[r2SCAN+D3(BJ)] rhombohedral MgAcGeBr [R-3m, no. 166]: volume = 30.7 Å³ per atom
[hybrid DFT (HSE06)] trigonal AlSiO3 [P-31m, no. 162]: volume = 10.7 Å³ per atom
[MS0] tetragonal BaAg2Cl8 [I422, no. 97]: conduction-band effective mass = 1.01 m0
[DFT (r2SCAN)] tetragonal AlInN2 [P-4m2, no. 115], +1% uniaxial strain along [100]: unit cell dimension c = 4.688 Å, volumetric mass density = 5.490 g/cm³, mean nearest-neighbour distance = 1.978 Å, shortest N nearest-neighbour distance = 1.920 Å, maximum first-shell bond length around nitrogen = 2.146 Å, strain averaged over the two transverse directions = -0.280 %
[DFT (LDA)] Cu3AsSe4 [I-42m], +1.6% uniaxial strain along [001]: volume = 20.8 Å³ per atom
[DFT (LDA)] orthorhombic Ca2ThS4 [Cmmm, no. 65], -3% uniaxial strain along [001]: strain energy Es = 6.971 meV/atom, uniaxial stress σ (positive in tension) = -2.833 GPa
[DFT (LDA)] monoclinic KNO2 [C2, no. 5]: formation enthalpy = -1.19 eV per atom; vs experiment: KNO2 (phase not stated): formation enthalpy -370.2 kJ/mol, or -0.9592 eV/atom (298 K)
[rVV10] HfZr3I8 [R3m]: formation enthalpy = -1.13 eV per atom